Computed values

With optB88-vdW//rev-vdW-DF2, we obtain for the reaction NiO(EtCp)* → NiO* + (EtCp)* on Ni(111) (remark: this method puts whole depositions too far uphill) a ΔE_rxn (species adsorbed separately) of 0.36 eV. With r2SCAN+rVV10//rev-vdW-DF2, we obtain for the reaction N(CH3)2* + H2O* → HN(CH3)2* + OH* on Mo(110) (remark: not checked against measurements) a ΔE_rxn (species adsorbed separately) of -0.76 eV. With RPBE//rev-vdW-DF2, we obtain for *SiF3CH3 → *SiF2CH3 + *F on t-MoSi2(112) (tetragonal phase, Si-terminated) (remark: not checked against measurements) a ΔE_rxn (species adsorbed separately) of -0.73 eV. With rev-vdW-DF2, we obtain for the elementary step *SiOC(CH3)(CHC(CH3)(O)) → *acac + *Si over Ir(211) (acac: acetylacetonate) (remark: not checked against measurements) a ΔE_rxn (species adsorbed separately) of 0.21 eV. Calculations on the reaction CH3C(CH2)OH* → CH3C(CH)OH* + H* on Ru(10-15) with RPBE//rev-vdW-DF2 (remark: not checked against measurements) yield a ΔE_rxn (species adsorbed separately) of -0.09 eV. Calculations on HF* + * → F* + H* on Si-terminated NiSi2(111), with * a surface site with RPBE//rev-vdW-DF2 (remark: not checked against measurements) yield a ΔE_rxn (species adsorbed separately) of -1.49 eV. With rev-vdW-DF2, we obtain for the reaction TaBr5* → TaBr4* + Br* on Al-terminated Al3Ta(110) (remark: this method puts whole depositions too far uphill) a ΔE_rxn (species adsorbed separately) of -1.20 eV. With rev-vdW-DF2, we obtain for the bond-breaking step CH3CH2OH* → CH2CH2OH* + hydrogen adatom on rhodium (111) with a preadsorbed CO density of 9.9 nm⁻² (cell cross-section 1.01 nm^2) (remark: not checked against measurements) a ΔE_rxn (species adsorbed separately) of 0.54 eV. Calculations on the reaction O-H* + Hf(MeCp)2Me(OMe) → O-Hf(MeCp)2Me* + MeOH (Hf(MeCp)2Me(OMe) = methoxo(methyl)bis(methylcyclopentadienyl)hafnium) at a full inhibitor layer of aniline (bound by aniline + OH* → C6H6N* + H2O; 4.2 per nm²), less one molecule per cell, on a-HfO2 slab with 6.7 surface OH per nm² (simulation cell cross-section 1.19 nm²) with ωB97M-V//r2SCAN+rVV10 (remark: not checked against measurements; a surface atom is drawn up, over an unknown barrier; one patch of a glass that a learned potential made) yield a reaction energy from the separated reactants to the adsorbed products of 0.45 eV and a ΔE_rxn (separated reactants → separated products) of 0.93 eV. With rev-vdW-DF2 on r2SCAN+rVV10 geometries, we obtain for the reaction Si-C + H2O → Si-OH + H-C of one molecule with one Si-C bond in amorphous Si36N22C28H54 (SiCN:H, [H] = 39 at.%) (attack at the Si of one SiN2C2 unit, 1.92 Å bond picked for low saddle-point energy, leaving C attached to 1 H and 3 Si at 93°, 102° and 146° to this bond) (remark: the same calculation in r2SCAN+rVV10 missed its lab check on reaction energies; the glass is a bond-switching model) a reaction energy relative to the gas-phase molecule and the pristine glass (negative = exothermic) of -0.80 eV. Calculations on chlorine transfer from adsorbed TaCl4 to the N-terminated ε-TaN(10-11) surface to form adsorbed TaCl3 with RPBE//rev-vdW-DF2 (remark: this method puts whole depositions too far uphill) yield a ΔE_rxn (species adsorbed separately) of -0.79 eV. Calculations on splitting of CH3CH* into co-products CH3* and CH* on the (110) face of tungsten with r2SCAN+rVV10//rev-vdW-DF2 (remark: not checked against measurements) yield a ΔE_rxn (species adsorbed separately) of -1.22 eV.